{"compound": "hydroxylated α-cristobalite SiO2(101) (single silanols, 4.9 OH/nm²)", "system": "band of the rock of CH3 bonded to Si (mixed with the antisymmetric Si-C stretch of CH3 bonded to Si; the 3rd highest in wavenumber of 3 such; 2 modes per cell) at the reacting site before the step O-SiMe3* + Si2Cl6 → O-Si(SiCl3)Cl2* + SiMe3Cl (earlier: SiMe3(NMe2) binds at O-H and loses NMe2 as HNMe2; SiCl3 = trichlorosilyl), computational cell 1.6 nm² in area", "method": "r²SCAN+rVV10", "remark": "such values missed their lab check in r2SCAN+rVV10; less sure, as it couples to atoms that were held", "intensity-weighted average harmonic wavenumber [cm^-1]": 666, "harmonic wavenumber ν̃ of the deuterated analogue (D instead of H) [cm^-1]": 502}